formula  symmetry  functional  result
tetragonal Ag2MgGeO4  I-4  r²SCAN  elastic stiffness constant C16 -1.7 GPa
tetragonal MgGeSb2  I-42d  r2SCAN+rVV10 and r2SCAN  elastic stiffness constant C11 67.8 GPa; elastic stiffness constant C12 36.4 GPa; elastic stiffness constant C13 38.2 GPa; elastic stiffness constant C33 58.1 GPa; elastic stiffness constant C44 28.8 GPa; elastic stiffness constant C66 24.7 GPa
rhombohedral InGaCr2O6  R3  r2SCAN+U and HSE06  elastic stiffness constant C15 -8.3 GPa
orthorhombic MgZn2O3  Imm2  r²SCAN  elastic stiffness constant C44 71.9 GPa; elastic stiffness constant C55 72.4 GPa; elastic stiffness constant C66 21.1 GPa
Ba3Fe2PtO9  P63mc  PBEsol+U  elastic stiffness constant C11 219 GPa; elastic stiffness constant C12 84.2 GPa; elastic stiffness constant C13 74.1 GPa; elastic stiffness constant C33 234 GPa; elastic stiffness constant C44 41.1 GPa
CuAsO2  C2  r²SCAN  elastic stiffness constant C44 36.0 GPa; elastic stiffness constant C55 28.0 GPa; elastic stiffness constant C66 34.3 GPa; elastic stiffness constant C15 0.3 GPa; elastic stiffness constant C25 -2.6 GPa; elastic stiffness constant C35 -11.7 GPa
Rb3BiO3  P213  r²SCAN  elastic stiffness constant C11 28.7 GPa; elastic stiffness constant C12 14.8 GPa; elastic stiffness constant C44 10.0 GPa
Zn2Si2SbAs3  C2  r²SCAN  elastic stiffness constant C11 130 GPa; elastic stiffness constant C12 50.1 GPa; elastic stiffness constant C13 33.5 GPa; elastic stiffness constant C22 113 GPa; elastic stiffness constant C23 49.8 GPa; elastic stiffness constant C33 129 GPa
tetragonal Cd4Te2SeS  I-42m  r2SCAN+rVV10 and r2SCAN  elastic stiffness constant C11 61.5 GPa; elastic stiffness constant C12 44.8 GPa; elastic stiffness constant C13 44.1 GPa; elastic stiffness constant C33 58.9 GPa; elastic stiffness constant C44 19.3 GPa; elastic stiffness constant C66 21.5 GPa
monoclinic BeCN2  Cm  r2SCAN+rVV10 and r2SCAN  elastic stiffness constant C11 38.7 GPa; elastic stiffness constant C12 12.8 GPa; elastic stiffness constant C13 62.4 GPa; elastic stiffness constant C22 778 GPa; elastic stiffness constant C23 130 GPa; elastic stiffness constant C33 635 GPa
Ag2SiS3  Cc  r²SCAN  elastic stiffness constant C46 -3.6 GPa
tetragonal Zn4MnTe5  I-4  r2SCAN+rVV10 and PBEsol+U  elastic stiffness constant C11 73.6 GPa; elastic stiffness constant C12 35.6 GPa; elastic stiffness constant C13 41.1 GPa; elastic stiffness constant C33 68.8 GPa; elastic stiffness constant C44 28.9 GPa; elastic stiffness constant C66 23.6 GPa
cubic MgS  F-43m  r²SCAN  elastic stiffness constant C11 75.2 GPa; elastic stiffness constant C12 52.3 GPa; elastic stiffness constant C44 32.1 GPa
monoclinic SrAg2SiSe2S2  C2  r²SCAN  elastic stiffness constant C44 17.3 GPa; elastic stiffness constant C55 10.1 GPa; elastic stiffness constant C66 20.2 GPa; elastic stiffness constant C15 0.2 GPa; elastic stiffness constant C25 -2.4 GPa; elastic stiffness constant C35 2.6 GPa
orthorhombic CsErSiS4  P212121  r2SCAN+rVV10 and r2SCAN  elastic stiffness constant C44 12.0 GPa; elastic stiffness constant C55 6.6 GPa; elastic stiffness constant C66 17.7 GPa
Zr2Ru3Sb2  R3m  r²SCAN  elastic stiffness constant C11 307 GPa; elastic stiffness constant C12 122 GPa; elastic stiffness constant C13 120 GPa; elastic stiffness constant C33 287 GPa; elastic stiffness constant C44 87.9 GPa; elastic stiffness constant C14 5.4 GPa
hexagonal Na3Ca3AlSb4  P63mc  r2SCAN+rVV10 and r2SCAN  elastic stiffness constant C11 62.2 GPa; elastic stiffness constant C12 23.4 GPa; elastic stiffness constant C13 18.9 GPa; elastic stiffness constant C33 56.1 GPa; elastic stiffness constant C44 15.9 GPa
orthorhombic BaZnF4  Cmc21  r²SCAN  elastic stiffness constant C44 19.9 GPa; elastic stiffness constant C55 44.0 GPa; elastic stiffness constant C66 29.6 GPa
trigonal SrIr2P2  P3221  r²SCAN  elastic stiffness constant C11 202 GPa; elastic stiffness constant C12 117 GPa; elastic stiffness constant C13 98.6 GPa; elastic stiffness constant C33 255 GPa; elastic stiffness constant C44 75.3 GPa; elastic stiffness constant C14 10.0 GPa
half-Heusler NdPdBi  -  r2SCAN+rVV10 and r2SCAN  elastic stiffness constant C11 146 GPa; elastic stiffness constant C12 55.2 GPa; elastic stiffness constant C44 38.9 GPa
monoclinic Ga4SnSe7  Pc  r2SCAN+rVV10 and r2SCAN  elastic stiffness constant C44 16.8 GPa; elastic stiffness constant C55 10.9 GPa; elastic stiffness constant C66 14.8 GPa; elastic stiffness constant C15 -0.2 GPa; elastic stiffness constant C25 -0.5 GPa; elastic stiffness constant C35 -4.2 GPa
KSnAs  P63mc  r2SCAN+rVV10 and r2SCAN  elastic stiffness constant C11 64.0 GPa; elastic stiffness constant C12 20.4 GPa; elastic stiffness constant C13 17.2 GPa; elastic stiffness constant C33 44.5 GPa; elastic stiffness constant C44 19.1 GPa
GdY7O12  I212121  r2SCAN and HSE06  elastic stiffness constant C11 220 GPa; elastic stiffness constant C12 112 GPa; elastic stiffness constant C13 112 GPa; elastic stiffness constant C22 220 GPa; elastic stiffness constant C23 112 GPa; elastic stiffness constant C33 222 GPa
Cu2BeSnTe4  I-4  r2SCAN+rVV10 and r2SCAN  elastic stiffness constant C16 0.4 GPa
RuSeS  Pmn21  r²SCAN  elastic stiffness constant C11 274 GPa; elastic stiffness constant C12 125 GPa; elastic stiffness constant C13 63.3 GPa; elastic stiffness constant C22 250 GPa; elastic stiffness constant C23 63.9 GPa; elastic stiffness constant C33 367 GPa
orthorhombic Ga5As2PS3  Pmm2  r²SCAN  elastic stiffness constant C11 129 GPa; elastic stiffness constant C12 11.5 GPa; elastic stiffness constant C13 34.3 GPa; elastic stiffness constant C22 116 GPa; elastic stiffness constant C23 32.2 GPa; elastic stiffness constant C33 81.3 GPa
benitoite-type KCaP3O9  -  r²SCAN  elastic stiffness constant C11 77.2 GPa; elastic stiffness constant C12 28.2 GPa; elastic stiffness constant C13 36.2 GPa; elastic stiffness constant C33 76.8 GPa; elastic stiffness constant C44 22.2 GPa
kesterite-type Cu2ZnSnS4  -  r²SCAN  elastic stiffness constant C11 102 GPa; elastic stiffness constant C12 64.0 GPa; elastic stiffness constant C13 64.7 GPa; elastic stiffness constant C33 104 GPa; elastic stiffness constant C44 45.0 GPa; elastic stiffness constant C66 44.4 GPa
orthorhombic Al5P3S3  Pmm2  r²SCAN  elastic stiffness constant C11 138 GPa; elastic stiffness constant C12 15.5 GPa; elastic stiffness constant C13 41.6 GPa; elastic stiffness constant C22 123 GPa; elastic stiffness constant C23 38.5 GPa; elastic stiffness constant C33 88.5 GPa
monoclinic Ag2CdSiTe3S  Cm  r2SCAN+rVV10 and r2SCAN  elastic stiffness constant C46 -0.6 GPa
monoclinic ZrTiMoO6  Pc  r2SCAN+U and HSE06  elastic stiffness constant C11 278 GPa; elastic stiffness constant C12 195 GPa; elastic stiffness constant C13 164 GPa; elastic stiffness constant C22 278 GPa; elastic stiffness constant C23 165 GPa; elastic stiffness constant C33 440 GPa
monoclinic MgCdTe2  Pm  r2SCAN+rVV10 and r2SCAN  elastic stiffness constant C11 34.0 GPa; elastic stiffness constant C12 19.5 GPa; elastic stiffness constant C13 12.1 GPa; elastic stiffness constant C22 53.7 GPa; elastic stiffness constant C23 16.4 GPa; elastic stiffness constant C33 36.1 GPa